Simulation summary

- greenockite (cadmium sulfide), Ge dopant on a Cd site: r²SCAN+rVV10 distance from the Ge atom to its nearest neighbour, S (charge +2) 2.25 Å, displacement of the Ge atom from the lattice site (charge +2) 0.01 Å
- CdI2-type hafnium disulfide, Ge dopant on a S site: HSE distance from the Ge atom to its nearest neighbour, S (charge +4) 2.40 Å, displacement of the Ge atom from the lattice site (charge +4) 1.62 Å, distance from the Ge atom to its nearest neighbour, Hf (charge 0) 2.78 Å, displacement of the Ge atom from the lattice site (charge 0) 0.33 Å, distance from the Ge atom to its nearest neighbour, Hf (charge -1) 2.63 Å, displacement of the Ge atom from the lattice site (charge -1) 0.36 Å